{"compound": "F_S point defect in suspended monolayer 2H-MoS₂", "method": "HSE", "remark": "a lower bound, as the guest's own compounds aren't counted; not checked against measurements", "ΔEf, neutral charge state, Mo-rich, F supplied by F₂ gas [eV]": -1.80, "ΔEf, neutral charge state, S-rich, F supplied by F₂ gas [eV]": -0.34}
{"compound": "Ag on In's site in free-standing monolayer InSe", "method": "r²SCAN+rVV10", "remark": "a lower bound, as the guest's own compounds aren't counted; not checked against measurements", "energy of formation when neutral, indium-rich, taking silver from its fcc crystal [eV]": 2.06, "energy of formation when neutral, selenium-rich, taking silver from its fcc crystal [eV]": 0.86}
{"compound": "Nb_W–H_ad defect pair in a free-standing trigonal-prismatic (2H) WS₂ monolayer", "method": "rev-vdW-DF2", "remark": "the same atoms are lower as another defect; a lower bound, as the guest's own compounds aren't counted; not checked against measurements", "neutral-state formation energy ΔHf (W-rich limit, Nb in equilibrium with bcc Nb and H with H₂ gas) [eV]": -0.16, "neutral-state formation energy ΔHf (S-rich limit, Nb in equilibrium with bcc Nb and H with H₂ gas) [eV]": -2.65}
{"compound": "substitutional N on the Te sublattice next to an adjacent V_Te in the same Te sublayer of unsupported monolayer 2H-MoTe₂", "method": "rev-vdW-DF2", "remark": "a lower bound, as the guest's own compounds aren't counted; not checked against measurements", "ΔEf, neutral charge state, Mo-rich, N supplied by N₂ gas [eV]": 2.46, "ΔEf, neutral charge state, Te-rich, N supplied by N₂ gas [eV]": 2.99}
{"compound": "N_Se defect in a free-standing 1T-PtSe₂ monolayer", "method": "rev-vdW-DF2", "remark": "a lower bound, as the guest's own compounds aren't counted; not checked against measurements", "ΔEf, neutral charge state, Pt-rich, N supplied by N₂ gas [eV]": 2.66, "ΔEf, neutral charge state, Se-rich, N supplied by N₂ gas [eV]": 3.10}
{"compound": "B_Se point defect in suspended monolayer 2H-WSe₂", "method": "rev-vdW-DF2", "remark": "a lower bound, as the guest's own compounds aren't counted; not checked against measurements", "formation enthalpy of the neutral defect, ΔHf(q = 0), W-rich, B chemical potential set by α-B [eV]": 2.53, "formation enthalpy of the neutral defect, ΔHf(q = 0), Se-rich, B chemical potential set by α-B [eV]": 3.27}
{"compound": "Sc on Mo's site in free-standing monolayer 2H-MoSe2", "method": "r²SCAN+rVV10", "remark": "not checked against measurements", "neutral defect formation energy referenced to hcp Sc and bcc Mo [eV]": -0.24}
{"compound": "h-BN (monolayer, free-standing), defect: As_B", "method": "HSE", "remark": "depends on the cell's size; not checked against measurements", "formation energy of the neutral defect relative to solid As and α-B [eV]": 4.04}
{"compound": "a vacancy of Se beside a vacancy of Se across the layer in free-standing monolayer 1T-SnSe2", "method": "r²SCAN+rVV10", "remark": "depends on the cell's size; not checked against measurements", "ΔEf (q = 0, solid Se reference) [eV]": 2.17, "energy of formation when neutral, tin-rich environment [eV]": 1.06, "energy of formation when neutral, selenium-rich environment [eV]": 2.17}
{"compound": "F on Te's site in free-standing monolayer 2H-WTe2", "method": "HSE", "remark": "not checked against measurements", "zero-charge defect formation energy, reservoirs F₂ gas and elemental solid Te [eV]": -0.62}